DFT results

Task: estimate the revPBE result for a (100)-oriented Ge2Si2TiV surface (C2) (8.3 Å film) (remark: doubtful: it includes the strain energy of another functional's geometry).
Answer: surface energy 1.41 J/m^2

Q: What does rev-vdW-DF2 give for a (11-20)-oriented AlC2V surface (P3m1) (8.5 Å film) (remark: doubtful: the gap is so narrow that the bands may be crossed or inverted)?
A: The computed lowest direct band-gap energy E_dir is 0.321 eV.